Simulation summary

Task: estimate the optB88-vdW result for Zr2Hf3Ir [R-3m, rhombohedral] (in the Zr2Ti3Ir lattice).
Answer: average DOS within approximately ±0.2 eV of the Fermi level 0.794 states/eV per atom

Q: What does GGA-PBEsol give for Fe2SnGe [Fm-3m]?
A: The bulk elastic modulus is 182 GPa.

In experiments on unstrained GaAs (F-43m), the band gap is 1.42 eV (298 K, direct).
Task: estimate the HSE result for gallium(III) arsenide (GaAs) (strained +2.25% in shear between [110] and [001]).
Answer: computed energy gap 1.29 eV

Q: What does PET-OMat-S (machine-learned potential) give for TiTaNi2Al4 [Pmm2, orthorhombic] ([001] axis strained by -3%, remaining dimensions unchanged)?
A: The strain energy per atom is 9.499 meV atom⁻¹ and the tension-positive uniaxial stress is -7.149 GPa.

Q: What does r²SCAN give for Ra2LaBiO6 [C2/m, monoclinic]?
A: The m_e* is 0.46 m₀.

Q: What does SevenNet-0 (machine-learned potential) give for Ti5Ga [Cmmm, orthorhombic] (remark: doubtful: it relaxed to a cell whose proportions differ from the given one's by over 8%)?
A: The bulk elastic modulus is 116 GPa.

Q: What does HSE give for Ta5Ru [C2/m, monoclinic] (under uniaxial strain of -1.5% in the [010] direction)?
A: The average DOS within approximately ±0.2 eV of the Fermi level is 0.582 states/eV per atom, the strain energy per atom is 2.852 meV atom⁻¹ and the tension-positive uniaxial stress is -3.551 GPa.

Task: estimate the HSE result for Au4Si [I-42m, tetragonal].
Answer: formation enthalpy -0.02 eV atom⁻¹